Computed values

orthorhombic Bi3AuBa2 (space group Pmm2) / r2SCAN+rVV10 / energy of formation: -0.77 eV/atom